First-principles data

Crystal	Symmetry	Case	Method	Remark	Result
trigonal LaIrBiO6	P-31c, No. 163	in the unit cell of LaIrSbO6	DFT-r2SCAN	-	mean NN distance 2.032 Å; mean distance between the bismuth site and the 6 closest atoms 2.133 Å
SrLuAgSSe2	Cmcm	on the lattice of SrScAgSSe2	DFT-r2SCAN	-	mean NN distance 2.651 Å; mean distance between the lutetium site and the 6 closest atoms 2.818 Å
orthorhombic AgAlO2	-	uniaxial strain ∥ [010]: +1.5%, transverse dimensions constant	DFT-r2SCAN	-	mean NN distance 1.916 Å; shortest bond length from Al to its first coordination sphere 1.761 Å; maximum first-shell Al–neighbour separation r_max 1.769 Å
orthorhombic TiMo2TaSi4	Pmm2, No. 25	under biaxial strain of +2.4% in the (100) plane, other dimensions fixed	DFT-r2SCAN	-	mean NN distance 2.627 Å; shortest bond length from Si to its first coordination sphere 2.589 Å; maximum first-shell Si–neighbour separation r_max 3.123 Å
CoTeBr	P21/m	on the lattice of CoTeI	r2SCAN+rVV10	-	mean NN distance 2.538 Å; mean distance between the bromine site and the 3 closest atoms 2.568 Å
tetragonal CrCoPt2	P4/mmm, No. 123	under biaxial strain of +4.5% in the (001) plane, other dimensions fixed	DFT-PBEsol	doubtful	mean NN distance 2.703 Å; shortest bond length from Pt to its first coordination sphere 2.703 Å; maximum first-shell Pt–neighbour separation r_max 2.800 Å
monoclinic Ti8CoIr	P21/m, No. 11	+0.75% [001]/[100] shear strain	DFT-r2SCAN	-	mean NN distance 2.618 Å; shortest bond length from Co to its first coordination sphere 2.561 Å; maximum first-shell Co–neighbour separation r_max 2.596 Å
trigonal Ga5Al3TeSe7	P3m1, No. 156	under biaxial strain of -2.25% in the (0001) plane, other dimensions fixed	HSE06+D3	-	mean NN distance 2.448 Å; shortest bond length from Te to its first coordination sphere 2.574 Å; maximum first-shell Te–neighbour separation r_max 2.574 Å
PdSBr	C2/m	+3% biaxial strain in the (001) plane, other dimensions held	r2SCAN+rVV10	-	mean NN distance 2.304 Å; shortest bond length from Br to its first coordination sphere 2.512 Å; maximum first-shell Br–neighbour separation r_max 2.512 Å
LaAu2Si2	P4/nmm	on the lattice of UAu2Si2	DFT-PBEsol	-	mean NN distance 2.603 Å; mean distance between the lanthanum site and the 18 closest atoms 3.316 Å
tetragonal CoPt2Zn	P4mm, No. 99	in the unit cell of CoNi2Zn	DFT-PBEsol	-	mean NN distance 2.397 Å; mean distance between the platinum site and the 12 closest atoms 2.552 Å
trigonal Ga3Al3P4N2	P3m1, No. 156	under biaxial strain of -3.6% in the (11-20) plane, other dimensions fixed	DFT-HSE06	-	mean NN distance 2.095 Å; shortest bond length from P to its first coordination sphere 2.220 Å; maximum first-shell P–neighbour separation r_max 2.280 Å
tetragonal Cu8SnGe	P422, No. 89	uniaxial strain ∥ [110]: +1%, transverse dimensions constant	DFT-r2SCAN	-	mean NN distance 2.436 Å; shortest bond length from Cu to its first coordination sphere 2.391 Å; maximum first-shell Cu–neighbour separation r_max 2.767 Å
trigonal Sn2WMoS8	P3m1, No. 156	uniaxial strain ∥ [1-100]: -1.5%, transverse dimensions constant	rev-vdW-DF2	-	mean NN distance 2.494 Å; shortest bond length from Mo to its first coordination sphere 2.448 Å; maximum first-shell Mo–neighbour separation r_max 2.462 Å
HfRh5	Cmmm	+3% biaxial strain in the (100) plane, other dimensions held	DFT-r2SCAN	-	mean NN distance 2.748 Å; shortest bond length from Hf to its first coordination sphere 2.776 Å; maximum first-shell Hf–neighbour separation r_max 2.886 Å
VS3	Cmcm	-	r2SCAN+D3(BJ)	not the ground state; doubtful	mean NN distance 2.191 Å
CdSnO3	R-3	on the lattice of MgSnO3	DFT-r2SCAN	-	mean NN distance 2.005 Å; mean distance between the cadmium site and the 6 closest atoms 2.222 Å
A15 Nb3Ge	-	under biaxial strain of -1.5% in the (111) plane, other dimensions fixed	DFT-r2SCAN	-	mean NN distance 2.621 Å
monoclinic Cu2NiSnO4	P2/m, No. 10	magnetic ordering: 90° spiral	DFT-PBEsol	-	mean NN distance 1.881 Å
triclinic In3AlP2As2	P1, No. 1	in the unit cell of In3AlP2Sb2	DFT-PBEsol	-	mean NN distance 2.581 Å; mean distance between the arsenic site and the 4 closest atoms 2.673 Å
BaIn2O4	R-3m	+3.6% shear strain between [1-100] and [11-20]	HSE06+D3	-	mean NN distance 2.109 Å; shortest bond length from Ba to its first coordination sphere 2.630 Å; maximum first-shell Ba–neighbour separation r_max 2.631 Å
orthorhombic Sr3SnTe4	Pmm2, No. 25	uniaxial strain ∥ [001]: +2%, transverse dimensions constant	DFT-HSE06	-	mean NN distance 3.248 Å; shortest bond length from Sn to its first coordination sphere 3.064 Å; maximum first-shell Sn–neighbour separation r_max 3.670 Å
orthorhombic Al2GaPAs2	Imm2, No. 44	+2.25% [100]/[001] shear strain	DFT-PBEsol	-	mean NN distance 2.392 Å; shortest bond length from Al to its first coordination sphere 2.369 Å; maximum first-shell Al–neighbour separation r_max 2.459 Å
cubic Cs3ScF6	Fm-3m, No. 225	in the unit cell of Rb3ScF6	DFT-HSE06	-	mean NN distance 2.325 Å; first-shell ⟨d⟩ at the Cs site 3.188 Å